ωB97M-V//ωB97X-D3(BJ) run on the gas-phase dissociative ionization e⁻ + SiCl3(NMe2) → SiCl3⁺ + NMe2 + 2 e⁻ (remark: not checked against measurements) finished: thermochemical threshold energy at 0 K = 11.97 eV